According to DFT (r2SCAN), NaNb2O4 (Pbcm) has a bulk modulus B of 105 GPa. According to DFT (r2SCAN), PdMg<sub>4</sub>Sr (Pmma, No. 51) has a bulk modulus B of 38 GPa. According to DFT (r2SCAN), CuMg<sub>3</sub>Sc<sub>4</sub> (P4/mmm, No. 123) has a bulk modulus B of 56 GPa. According to DFT (r2SCAN), TaTiSi (Fddd, No. 70) has a bulk modulus B of 190 GPa. According to DFT (r2SCAN), FeMn<sub>3</sub> (Immm, No. 71) has a bulk modulus B of 91 GPa. At the DFT (r2SCAN) level, Sr2ZnAl (Amm2) shows a bulk modulus B of 29 GPa. According to DFT (r2SCAN), Al<sub>5</sub>Pd<sub>2</sub>Sr (Immm, No. 71) has a bulk modulus B of 84 GPa. At the DFT (r2SCAN) level, Ca<sub>3</sub>GeO<sub>5</sub> (P6<sub>3</sub>mc, No. 186) shows a bulk modulus B of 98 GPa.